DFT results

- hydroxylated α-cristobalite SiO2(101) with 4.9 single silanols per nm², etch step (*O)3SiF + H2O(g) → (*O)2SiF(OH) + *OH (H2O breaking the Si-O back bond), 1.63 nm² slab cell: r2SCAN+rVV10 Si-O distance at the transition state (a bond that the reaction forms) 1.79 Å, O-H distance at the transition state (a bond that the reaction forms) 1.26 Å, O-H distance at the transition state (a bond that the reaction breaks) 1.16 Å, Si-O distance at the transition state (a bond that the reaction breaks) 1.85 Å, lower bound on the transition state's imaginary frequency 973 cm-1
- F-terminated Si(100)-(2×1) (one F per dimer atom), etch step (*Si)2(*SiF)SiF + MeOH(g) → (*Si)2(*SiF)Si(OCH3) + HF(g) (MeOH replacing F), A_cell = 1.18 nm²: r2SCAN+rVV10 Si-O distance at the transition state (a bond that the reaction forms) 1.80 Å, F-H distance at the transition state (a bond that the reaction forms) 1.41 Å, O-H distance at the transition state (a bond that the reaction breaks) 1.05 Å, Si-F distance at the transition state (a bond that the reaction breaks) 2.13 Å, lower bound on the transition state's imaginary frequency 288 cm-1